Computed values

Hf2Zn3Al (P63/mmc) / r²SCAN / mean Bader basin volume (Hf) 16.9 Å³ / mean Bader basin volume (Zn) 17.0 Å³ / mean Bader basin volume (Al) 13.0 Å³